According to DFT-PBEsol, a neutral missing cesium atom in tetragonal Cs2CuAuCl2Br4 [I4/mmm, tetragonal] (30-atom cell) (remark: doubtful) has a net spin moment of the cell of 0.095 μB and a largest spin moment on one atom of 0.040 μB.